First-principles data

When a Pca2_1 HfO₂ (011) slab in vacuum (4 cation layers) (polar axis ∥ c, 1×2 cell (74 Å²), 1 O²⁻ per cell adsorbed on the (+) face and as many removed from the (−) face, signs from as-cut P) is calculated with HSE06 on r2SCAN+rVV10 geometries (remark: not checked against measurements; the film left that phase as it relaxed, and what it became depends on the search; the bare film is only metastable), the energy of the modified slab minus that of the bare slab, per pair of charges added to the faces is -2.720 eV.
When a Pca2_1 ZrO₂ (101) slab in vacuum (8 cation layers) (polarization along the c axis, (1×2) surface cell, 1 O²⁻ added to the positive side and 1 removed from the negative side per 74 Å²) is calculated with PBEsol on r2SCAN+rVV10 geometries (remark: not checked against measurements; the bare film is only metastable), the energy of the modified slab minus that of the bare slab, per pair of charges added to the faces is -1.537 eV.
We ran r2SCAN+rVV10 on a free-standing (110) film of 6 cation layers cut from tetragonal (P42/nmc) Hf0.5Zr0.5O2 (indexed on a 3.6 × 3.6 × 5.2 Å cell, Hf and Zr in alternate planes, with 2 H2O taken up on each face per 26 Å² cell) (remark: this method missed its lab check; the bare film is only metastable; it may have no barrier to the lower form; only metastable) and found that its E_ads per H₂O on the clean slab (negative if exothermic) is -1.990 eV.